Simulation summary

When an O atom (bonded to 2 In and 1 Zn; to 2 In and 2 Zn without the defect; 2.77 Å from the defect) at an O vacancy (charge +2; the missing O was bonded to 3 In and 1 Zn; nearest metals In at 2.3 Å, In at 2.3 Å, In at 2.4 Å, Zn at 2.8 Å and Zn at 3.3 Å) in In-Ga-Zn oxide (amorphous, 2:1:3 metal atomic ratio) is calculated with HSE06 on r2SCAN geometries (remark: such values missed their lab check; a learned potential made the glass), the ¹⁷O quadrupole coupling constant (C_Q) is 5.14 MHz.
When an O atom (bonded to 1 In, 1 Ga and 2 Zn; 3.54 Å from the defect) at an O vacancy with one H 2.2 Å away (charge -1; as H on metal; the missing O was bonded to 2 In and 1 Zn; the metals nearest to the vacant site are Zn at 1.7 Å, In at 2.0 Å, In at 2.4 Å, Zn at 2.9 Å and Ga at 3.5 Å) in In-Ga-Zn oxide (amorphous, 2:1:2 metal atomic ratio) is calculated with r²SCAN (remark: such values missed their lab check; a learned potential made the glass; metals trap two of the electrons, and in HSE06 such forms are almost never as stable as charge +1), the ¹⁷O quadrupole coupling constant (C_Q) is -2.29 MHz and the asymmetry parameter of the nuclear quadrupole interaction is 0.53.
When an O atom (bonded to 2 In and 2 Zn; 3.35 Å from the defect) at interstitial H (charge -1; as a hydroxyl; nearest metals Zn at 2.3 Å, Zn at 2.3 Å, Zn at 2.6 Å, Zn at 2.7 Å and In at 2.8 Å) in In-Ga-Zn oxide (amorphous, 1:3:6 metal atomic ratio) is calculated with r²SCAN (remark: such values missed their lab check; a learned potential made the glass; metals trap two of the electrons, and in HSE06 such forms are almost never as stable as charge +1), the ¹⁷O quadrupole coupling constant (C_Q) is -1.86 MHz and the asymmetry parameter of the nuclear quadrupole interaction is 0.44.
We ran r²SCAN on an O atom (bonded to 3 Ga; 2.61 Å from the defect) at interstitial H (charge -1; as H on metal; nearest metals Ga at 1.6 Å, Ga at 1.7 Å, Ga at 2.8 Å, Ga at 3.0 Å and Ga at 3.1 Å) in non-crystalline Ga-Zn oxide of metal composition Ga:Zn = 5:1 (remark: such values missed their lab check; a learned potential made the glass; usually not the lowest form at this charge) and found that its ¹⁷O quadrupole coupling constant (C_Q) is 5.64 MHz and its asymmetry parameter of the nuclear quadrupole interaction is 0.71.